Simulation summary

[ωB97M(2)//PBE0-D3(BJ)] gas-phase reaction Si(NMe2)3(NSi2H6) → Si(NMe2)3 + NSi2H6, NSi2H6: disilylamido (remark: not checked against measurements): bond dissociation enthalpy at 298 K = 510.2 kJ/mol
[ωB97M-V//PBE0-D3(BJ)] gas-phase reaction Ni(C2H4)(CO)3 → Ni(C2H4)(CO)2 + CO (remark: this method missed its lab check; unsure, as CCSD(T) disagrees): bond dissociation enthalpy at 298 K = 53.5 kJ/mol, Gibbs energy of reaction at 298 K and 1 bar = 13 kJ/mol, Gibbs energy of reaction at 500 K and 1 bar = -17 kJ/mol, Gibbs energy of reaction at 700 K and 1 bar = -46 kJ/mol
[CCSD(T)//PBE0-D3(BJ)] gas-phase reaction GaCl2(OSiH3) → GaCl2 + OSiH3 (remark: not checked against measurements): bond dissociation enthalpy at 298 K = 442.5 kJ/mol
[r²SCAN-D4//PBE0-D3(BJ)] gas-phase reaction MoMeCl5 → MoCl5 + Me: bond dissociation enthalpy at 298 K = 48.5 kJ/mol
[r²SCAN-D4//PBE0-D3(BJ)] gas-phase reaction AlH2(OH) → AlH(OH) + H (remark: not checked against measurements): bond dissociation enthalpy at 298 K = 335.5 kJ/mol
[ωB97M(2)//PBE0-D3(BJ)] the gas-phase reaction TiCl3(OtBu) → TiCl3 + OtBu (remark: not checked against measurements): bond dissociation enthalpy at 298 K = 422.9 kJ/mol
[PBE0-D3(BJ)] gas-phase reaction SnMe3F → SnMe3 + F: bond dissociation enthalpy at 298 K = 504.8 kJ/mol, reaction entropy at 298 K and 1 bar = 135 J/(mol K)
[ωB97M(2)//PBE0-D3(BJ)] gas-phase reaction Ru(CO)4(PMe3) → Ru(CO)3(PMe3) + CO (remark: this method missed its lab check): bond dissociation enthalpy at 298 K = 152.4 kJ/mol
[r²SCAN-D4//PBE0-D3(BJ)] gas-phase reaction Ti(NMe2)(OH)3 → Ti(NMe2)(OH)2 + OH (remark: not checked against measurements): bond dissociation enthalpy at 298 K = 456.1 kJ/mol
[ωB97M-V//PBE0-D3(BJ)] gas-phase reaction BH2(tBu) → BH2 + tBu (remark: not checked against measurements): bond dissociation enthalpy at 298 K = 406.2 kJ/mol, Gibbs energy of reaction at 298 K and 1 bar = 355 kJ/mol, Gibbs energy of reaction at 500 K and 1 bar = 320 kJ/mol, Gibbs energy of reaction at 700 K and 1 bar = 286 kJ/mol
[PBE0-D3(BJ)] the gas-phase reaction Ti(NCO)(OMe)3 → Ti(OMe)3 + NCO (remark: not checked against measurements): bond dissociation enthalpy at 298 K = 421.1 kJ/mol, reaction entropy at 298 K and 1 bar = 202 J/(mol K)
[PBE0-D3(BJ)] gas-phase reaction Sb(SiMe3)Cl2 → SbCl2 + SiMe3: bond dissociation enthalpy at 298 K = 242.6 kJ/mol, reaction entropy at 298 K and 1 bar = 175 J/(mol K)
[ωB97M-V//PBE0-D3(BJ)] gas-phase reaction GaMe2(NHiPr) → GaMe2 + NHiPr (remark: not checked against measurements): bond dissociation enthalpy at 298 K = 363.3 kJ/mol, Gibbs energy of reaction at 298 K and 1 bar = 307 kJ/mol, Gibbs energy of reaction at 500 K and 1 bar = 266 kJ/mol, Gibbs energy of reaction at 700 K and 1 bar = 226 kJ/mol
[ωB97M-V//PBE0-D3(BJ)] gas-phase reaction AlH(NMe2)2 → Al(NMe2)2 + H (remark: not checked against measurements): bond dissociation enthalpy at 298 K = 375.5 kJ/mol, Gibbs energy of reaction at 298 K and 1 bar = 341 kJ/mol, Gibbs energy of reaction at 500 K and 1 bar = 316 kJ/mol, Gibbs energy of reaction at 700 K and 1 bar = 292 kJ/mol
[PBE0-D3(BJ)] gas-phase reaction SnH2(NH2Me) → SnH2 + MeNH2 (remark: not checked against measurements): bond dissociation enthalpy at 298 K = 99.6 kJ/mol, reaction entropy at 298 K and 1 bar = 137 J/(mol K)
[PBE0-D3(BJ)] gas-phase reaction SiF3(Me-amd) → SiF2(Me-amd) + F, Me-amd: N,N'-dimethylacetamidinato: bond dissociation enthalpy at 298 K = 645.9 kJ/mol, reaction entropy at 298 K and 1 bar = 157 J/(mol K)
[ωB97M(2)//PBE0-D3(BJ)] gas-phase reaction Ba(triaz)2 → Ba(triaz) + triaz, triaz: 1,3-diisopropyltriazenido (remark: not checked against measurements): bond dissociation enthalpy at 298 K = 388.7 kJ/mol
[r²SCAN-D4//PBE0-D3(BJ)] gas-phase reaction TaF2Cl3 → TaF2Cl2 + Cl: bond dissociation enthalpy at 298 K = 401.2 kJ/mol
[CCSD(T)//PBE0-D3(BJ)] gas-phase reaction SbH2(OiPr) → SbH2 + OiPr (remark: not checked against measurements): bond dissociation enthalpy at 298 K = 278.1 kJ/mol
[r²SCAN-D4//PBE0-D3(BJ)] the gas-phase reaction AlCl(NMe2)2 → Al(NMe2)2 + Cl (remark: not checked against measurements): bond dissociation enthalpy at 298 K = 498.1 kJ/mol
[PBE0-D3(BJ)] gas-phase reaction Co(guan)3 → Co(guan)2 + guan, guan: N,N'-diisopropyl-2-dimethylamidoguanidinato (remark: not checked against measurements; the functionals disagree widely; a ground state's spin is unsure): bond dissociation enthalpy at 298 K = 103.2 kJ/mol, reaction entropy at 298 K and 1 bar = 292 J/(mol K)
[CCSD(T)//PBE0-D3(BJ)] gas-phase reaction MoFCl4 → MoCl4 + F: bond dissociation enthalpy at 298 K = 315.7 kJ/mol
[r²SCAN-D4//PBE0-D3(BJ)] gas-phase reaction In(SiCl3)Cl2 → InCl2 + SiCl3 (remark: not checked against measurements): bond dissociation enthalpy at 298 K = 220.0 kJ/mol
[CCSD(T)//PBE0-D3(BJ)] the gas-phase reaction BiFCl2 → BiCl2 + F (remark: not checked against measurements): bond dissociation enthalpy at 298 K = 397.0 kJ/mol
[ωB97M-V//PBE0-D3(BJ)] gas-phase reaction TiCl3(StBu) → TiCl3 + StBu (remark: not checked against measurements; unsure, as CCSD(T) disagrees): bond dissociation enthalpy at 298 K = 240.3 kJ/mol, Gibbs energy of reaction at 298 K and 1 bar = 187 kJ/mol, Gibbs energy of reaction at 500 K and 1 bar = 149 kJ/mol, Gibbs energy of reaction at 700 K and 1 bar = 112 kJ/mol
[PBE0-D3(BJ)] the gas-phase reaction RuBr2 → RuBr + Br (remark: not checked against measurements; spin-orbit coupling is treated only roughly): bond dissociation enthalpy at 298 K = 341.4 kJ/mol, reaction entropy at 298 K and 1 bar = 126 J/(mol K)
[PBE0-D3(BJ)] gas-phase reaction Ir(hfac)(CO)2 → Ir(hfac)(CO) + CO, hfac: hexafluoroacetylacetonato (remark: not checked against measurements): bond dissociation enthalpy at 298 K = 302.7 kJ/mol, reaction entropy at 298 K and 1 bar = 164 J/(mol K)
[ωB97M-V//PBE0-D3(BJ)] the gas-phase reaction BiH2(NEtMe) → BiH2 + NEtMe (remark: not checked against measurements): bond dissociation enthalpy at 298 K = 158.4 kJ/mol, Gibbs energy of reaction at 298 K and 1 bar = 106 kJ/mol, Gibbs energy of reaction at 500 K and 1 bar = 71 kJ/mol, Gibbs energy of reaction at 700 K and 1 bar = 37 kJ/mol
[ωB97M-V//PBE0-D3(BJ)] gas-phase reaction CoEt(CO)4 → Co(CO)4 + Et (remark: unsure, as CCSD(T) disagrees): bond dissociation enthalpy at 298 K = 146.9 kJ/mol, Gibbs energy of reaction at 298 K and 1 bar = 87 kJ/mol, Gibbs energy of reaction at 500 K and 1 bar = 46 kJ/mol, Gibbs energy of reaction at 700 K and 1 bar = 6 kJ/mol
[PBE0-D3(BJ)] the gas-phase reaction Ir(dmap)3 → Ir(dmap)2 + dmap, dmap: 1-dimethylamino-2-propoxo (remark: not checked against measurements; the functionals disagree widely): bond dissociation enthalpy at 298 K = 201.2 kJ/mol, reaction entropy at 298 K and 1 bar = 267 J/(mol K)
[ωB97M-V//PBE0-D3(BJ)] gas-phase reaction Si(NMe2)3(OiPr) → Si(NMe2)3 + OiPr (remark: not checked against measurements): bond dissociation enthalpy at 298 K = 521.4 kJ/mol, Gibbs energy of reaction at 298 K and 1 bar = 457 kJ/mol, Gibbs energy of reaction at 500 K and 1 bar = 413 kJ/mol, Gibbs energy of reaction at 700 K and 1 bar = 368 kJ/mol
[CCSD(T)//PBE0-D3(BJ)] gas-phase reaction Pt(PF3)4 → Pt(PF3)3 + PF3 (remark: not checked against measurements): bond dissociation enthalpy at 298 K = 112.0 kJ/mol